The V$_{\mathrm{B}}^{0}$ defect in calcium hexaborate (P2$_1$/c, #14) (4e (0.33, 0.55, 0.25), B-rich environment) was studied in r2SCAN, where its formation energy equals 8.89 eV. The V$_{\mathrm{Sr}}^{0}$ defect in tetragonal double perovskite Sr$_2$GaSbO$_6$ (μ_Sr at the Sr-rich limit) was studied in r2SCAN, where its formation energy equals 9.87 eV. Within r2SCAN, the V$_{\mathrm{Ca}}^{0}$ defect in triclinic CaGe$_2$O$_5$ (μ_Ca at the Ca-rich limit) is found to have a formation energy of 10.52 eV. Within r2SCAN, the V$_{\mathrm{N}}^{0}$ defect in Ti$_7$SiN$_8$ (Fm$\bar{3}$m, #225) (24e (0.27, 0, 0), N-rich environment) is found to have a formation energy of 3.05 eV. Within r2SCAN, the V$_{\mathrm{Ca}}^{0}$ defect in brownmillerite C2A (μ_Ca at the Ca-rich limit) is found to have a formation energy of 8.65 eV. Within r2SCAN, the V$_{\mathrm{Ca}}^{0}$ defect in Ca$_2$Pd$_2$Ga (C2/c, #15) (μ_Ca at the Ca-rich limit) is found to have a formation energy of 2.50 eV. A neutral N vacancy in SrScSi4N7 (P63mc) (site 6c at 0.49 0.51 0.74, N-rich) was studied in r2SCAN, where its formation energy equals 4.75 eV. Within r2SCAN, the V$_{\mathrm{Ga}}^{0}$ defect in CaRuGa$_2$ (Pnma, #62) (μ_Ga at the Ga-rich limit) is found to have a formation energy of 2.20 eV. Within r2SCAN, the V$_{\mathrm{Se}}^{0}$ defect in CuAlSeS (I2$_1$2$_1$2$_1$, #24) (μ_Se at the Se-rich limit) is found to have a formation energy of 3.37 eV. Within r2SCAN+U, the V$_{\mathrm{Ba}}^{0}$ defect in 6H-Ba$_3$NiRu$_2$O$_9$ (4f (1/3, 2/3, z) with z = 0.09, Ba-rich chemical potentials) is found to have a formation energy of 8.37 eV. The V$_{\mathrm{Pd}}^{0}$ defect in Y$_3$Pd$_5$ (Cmcm, #63) (at (0.22, 0.78, 0.25), Wyckoff 8g, in the Pd-rich regime) was studied in r2SCAN, where its formation energy equals 1.64 eV. The V$_{\mathrm{Se}}^{0}$ defect in Ag$_3$Ga$_2$AlSe$_6$ (I$\bar{4}$, #82) (at (0.22, 0.25, 0.79), Wyckoff 8g, in the Se-rich regime) was studied in r2SCAN, where its formation energy equals 2.46 eV. Within r2SCAN, the v$_{\mathrm{Ni}}^{0}$ defect in D022 VNi$_3$ (2b site (0, 0, 0.5), under Ni-rich conditions) is found to have a formation energy of 1.66 eV. The V$_{\mathrm{Be}}^{0}$ defect in Ag$_2$BeSiTe$_4$ (I$\bar{4}$, #82) (μ_Be at the Be-rich limit) was studied in r2SCAN+rVV10, where its formation energy equals 1.45 eV. Within r2SCAN+rVV10, the V$_{\mathrm{C}}^{0}$ defect in C$_8$H$_{12}$O$_4$ (P$\bar{1}$, #2) (Wyckoff position 2i (0.09, 0.23, 0.46), C-rich limit) is found to have a formation energy of -0.02 eV. Within r2SCAN, a neutral Si vacancy in Ni2Si (Pnma) (Si-rich) is found to have a formation energy of 2.05 eV.